Simulation summary

SevenNet-l3i5 (machine-learned potential) gives CrTiCN (No. 99) an atomic volume of 9.4 Å^3/atom. DFT (r2SCAN) predicts that zinc metastannate (ZnSnO3) (No. 5) has an atomic volume of 16.7 Å^3/atom. DFT (PBEsol) predicts that ordered LaP0.2Sb0.8(001) surface (No. 139) (15.9 Å thick layer) has a surface energy γ of 0.57 J m-2. PET-OMAD-S (machine-learned potential) gives InTeS2 (R-3m) a formation energy from the elements of -0.30 eV atom⁻¹. PBEsol+DMFT gives Hf replacing Mo in D019 MoCo3 (1 in every 6 substituted) a largest persistent d-electron local moment in the paramagnet of 0.270 μ_B and a max. d-shell μ_inst of 1.774 μ_B. PET-MAD-S 1.6 (machine-learned potential) gives CsCaHClF (Pmmm) (remark: doubtful: the cell and its end members may not have kept one structure) a mixing energy relative to CsCaHF2 and CsCaHCl2 in the P4/mmm structure of 52.02 meV per atom. hybrid DFT (HSE06) predicts that the indium copper cobalt antimonide In3Cu2Co2Sb3 (No. 156) has a DOS within ~0.2 eV of E_F of 0.326 states/eV per atom. DFT (r2SCAN) predicts that the (10-10) surface of Y-Sc-Pd-Ga compound YScPd2Ga2 (No. 164) (11.4 Å thick layer) has a surface energy γ of 1.78 J m-2. DFT (r2SCAN) gives the (110) surface of Heusler HfPd2Al (Fm-3m) (4.5 Å film) an average nearest-neighbour interatomic distance of 2.613 Å, a film thickness t from the outermost nuclear positions of 2.188 Å and a shortest interatomic distance d_min of 2.609 Å. hybrid DFT (HSE06) predicts that K substituting for Ba in Ba2NiO4 (I4/mmm) (25% K) (remark: doubtful: the cell isn't fully relaxed) has a DOS within ~0.4 eV of E_F of 0.064 states/eV per atom, a spin polarisation near the Fermi level of 66.68 %, a cell spin magnetic moment of 3 μ_B and a maximum site-projected spin moment of 1.071 μ_B. DFT (r2SCAN) predicts that Sn substituting for As in Ga3PAsSb (P-4m2) (1 in 4) (remark: doubtful) has a cell spin magnetic moment of 0.111 μ_B and a maximum site-projected spin moment of 0.017 μ_B. hybrid DFT (HSE06) gives Cd5STe4 (Cm) a calculated maximum gap around the Fermi energy of 1.398 eV and a calculated E_LUMO − E_HOMO of 1.398 eV.